1. SnInRu4NbZr (P4/mmm): r2SCAN+rVV10 density ρ 10.56 g/cm^3, decomposition energy ΔEd (compound minus competing phases) 7 meV atom⁻¹, atomisation energy per atom 6.22 eV atom⁻¹
2. BaCo2(AsO4)2 (R-3): r2SCAN+U density ρ 5.19 g/cm^3, decomposition energy ΔEd (compound minus competing phases) -28 meV atom⁻¹
3. LiMg4HgSi (P4/mmm): r2SCAN density ρ 3.98 g/cm^3, decomposition energy ΔEd (compound minus competing phases) 39 meV atom⁻¹, atomisation energy per atom 2.15 eV atom⁻¹, DOS at the Fermi level 0.18 per eV per atom
4. La2B5 (P21/c): r2SCAN density ρ 5.48 g/cm^3, decomposition energy ΔEd (compound minus competing phases) 17 meV atom⁻¹, DOS at the Fermi level 0.23 per eV per atom
5. K8CsBr (I4/mmm): optB86b-vdW density ρ 1.32 g/cm^3, decomposition energy ΔEd (compound minus competing phases) 30 meV atom⁻¹, DOS at the Fermi level 0.69 per eV per atom
6. ScTeBr (Pmmn): rev-vdW-DF2 density ρ 4.64 g/cm^3, decomposition energy ΔEd (compound minus competing phases) 23 meV atom⁻¹
7. AlNaGe5 (P1): r2SCAN+rVV10 density ρ 4.34 g/cm^3, decomposition energy ΔEd (compound minus competing phases) 61 meV atom⁻¹, atomisation energy per atom 3.65 eV atom⁻¹
8. CdAu2SnS4 (P-42c): r2SCAN density ρ 6.09 g/cm^3, decomposition energy ΔEd (compound minus competing phases) 39 meV atom⁻¹, atomisation energy per atom 3.26 eV atom⁻¹
9. CrGeMoO6 (P42nm): r2SCAN+U density ρ 5.76 g/cm^3, decomposition energy ΔEd (compound minus competing phases) 3 meV atom⁻¹
10. Lu3Au3Sb4 (I-43d): r2SCAN+rVV10 density ρ 11.51 g/cm^3, decomposition energy ΔEd (compound minus competing phases) -17 meV atom⁻¹, atomisation energy per atom 4.44 eV atom⁻¹
11. SnCo3Ge2 (Pnma): r2SCAN density ρ 8.53 g/cm^3, decomposition energy ΔEd (compound minus competing phases) 77 meV atom⁻¹, atomisation energy per atom 4.19 eV atom⁻¹, DOS at the Fermi level 0.04 per eV per atom
12. Zr2LiGe2 (P4/mbm): r2SCAN density ρ 6.08 g/cm^3, decomposition energy ΔEd (compound minus competing phases) 87 meV atom⁻¹, atomisation energy per atom 4.83 eV atom⁻¹, DOS at the Fermi level 0.27 per eV per atom
13. SnHf4Pt5S20 (C2/m): r2SCAN+rVV10 density ρ 6.48 g/cm^3, decomposition energy ΔEd (compound minus competing phases) 26 meV atom⁻¹, atomisation energy per atom 5.05 eV atom⁻¹
14. HfMgH4 (R-3m): r2SCAN density ρ 6.64 g/cm^3, decomposition energy ΔEd (compound minus competing phases) -5 meV atom⁻¹, atomisation energy per atom 3.32 eV atom⁻¹, DOS at the Fermi level 0.08 per eV per atom
15. HfS2O8 (P-3m1): optB86b-vdW density ρ 4.27 g/cm^3, decomposition energy ΔEd (compound minus competing phases) 10 meV atom⁻¹
16. Zr5Si4O2S4 (I4mm): r2SCAN density ρ 5.02 g/cm^3, decomposition energy ΔEd (compound minus competing phases) 83 meV atom⁻¹, atomisation energy per atom 6.06 eV atom⁻¹, DOS at the Fermi level 0.18 per eV per atom